Computed values

MgSn₄Te₅ in R3̄m, rhombohedral
functional: PBEsol
remark: without LO-TO splitting
highest Γ-point phonon frequency: 199 1/cm

MoNi2Si3 in R3m
functional: MACE-MPA-0 (machine-learned potential)
remark: without LO-TO splitting
highest Γ-point phonon frequency: 346 1/cm

Pt₃Ag₂ in I4/mmm, tetragonal
functional: MACE-MPA-0 (machine-learned potential)
remark: without LO-TO splitting
highest Γ-point phonon frequency: 156 1/cm

HfTiGe in P6̄2m, hexagonal
functional: PBEsol
remark: without LO-TO splitting
highest Γ-point phonon frequency: 320 1/cm